orthorhombic TlK2Br3 (Immm, #71) by HSE06 → calculated lowest direct bandgap 4.582 eV